First-principles data

Compound  Symmetry  Theory  Electronic density of states near the Fermi level (within about 0.2 eV) [states/eV per atom]
Li6CS  P-6m2  PBE  0.104